compound & space group & system & method & work function [eV] \\
\hline
La5CuPb3 & P63/mcm & (10-10) surface & r²SCAN & 3.66 \\
tetragonal VNi₅Cu₂ & I4/mmm, no. 139 & (116) slab, NSP calculation & RPBE & 4.60 \\